Computed values

* Au8Mn3Cu [C2/m]: r2SCAN meta-GGA (remark: doubtful: the cell and its end members may not have kept one structure) energy of mixing from Au2Cu and Au2Mn in the I4/mmm structure 26.53 meV/atom